r²SCAN+rVV10 gives IrNi$_{2}$Te$_{6}$ (space group P$\bar{3}$1m) a theoretical monolayer energy gap of 0.00 eV.
DFT-HSE06 gives AuI$_{4}$Li (space group P2$_{1}$/c) a theoretical monolayer energy gap of 1.67 eV.
DFT-HSE06 predicts that Br$_{4}$CaGe (space group C2) has a theoretical monolayer energy gap of 3.84 eV.
DFT-HSE06 gives CuC$_{6}$O$_{4}$N$_{8}$H$_{4}$ (space group P$\bar{1}$) a theoretical monolayer energy gap of 3.54 eV.
DFT-HSE06 gives As$_{2}$S$_{2}$Se (space group R$\bar{3}$m) a theoretical monolayer energy gap of 1.43 eV.
DFT-HSE06 predicts that InSnS2Br (space group P21/m) has a theoretical monolayer energy gap of 2.51 eV.
DFT-HSE06 predicts that I$_{6}$Pd$_{2}$Pt (space group C2/m) has a theoretical monolayer energy gap of 1.67 eV.
DFT-HSE06 gives C$_{4}$H$_{3}$CuI$_{2}$N$_{2}$ (space group P2$_{1}$/c) a theoretical monolayer energy gap of 1.48 eV.
DFT-HSE06 predicts that CeSe2I2 (space group C2/m) has a theoretical monolayer energy gap of 1.61 eV.
DFT-HSE06 gives I$_{6}$Li$_{2}$Tc (space group R$\bar{3}$) a theoretical monolayer energy gap of 1.98 eV.
DFT-HSE06 gives Pd2GeO6 (space group C2/m) a theoretical monolayer energy gap of 3.33 eV.
DFT-HSE06 gives CdH$_{2}$O$_{8}$S$_{2}$ (space group P2$_{1}$/c) a theoretical monolayer energy gap of 6.50 eV.
r²SCAN+rVV10 gives Ca$_{3}$Pt (space group Cmcm) a theoretical monolayer energy gap of 0.00 eV.
DFT-HSE06 predicts that HI$_{2}$Pu (space group R3m) has a theoretical monolayer energy gap of 2.87 eV.
DFT-HSE06 predicts that zirconium diselenide (space group P$\bar{6}$m2) (layer: kind 2 of 3) has a theoretical monolayer energy gap of 1.52 eV.
DFT-HSE06 predicts that CrPSSe$_{3}$ (space group C2/m) has a theoretical monolayer energy gap of 1.43 eV.